Computed values

RPBE//r2SCAN+rVV10 predicts that the reaction Al* + 3 F* + 2 SiI4(g) → Al vacancy + AlFI2(g) + 2 SiFI3(g) at a top Al atom (originally bonded to 5 F) on surface site with coordination number 5 on α-AlF3(01-12) (surface unit cell of 1.92 nm²) (remark: r2SCAN+rVV10 missed its lab check on which materials etch) has an overall energy of reaction per atom etched of 2.82 eV.